{"formula": "SmGa6", "sg": "P4/nbm", "xc": "r2SCAN meta-GGA", "shortest Ga–Ga distance [Å]": 2.43, "nearest-neighbour bond length d(Sm–Ga) [Å]": 3.11}
{"formula": "KAgBiCl6", "sg": "C2", "xc": "r2SCAN+rVV10", "nearest-neighbour bond length d(Ag–Cl) [Å]": 2.47, "nearest-neighbour bond length d(Bi–Cl) [Å]": 2.61, "nearest-neighbour bond length d(K–Cl) [Å]": 3.08}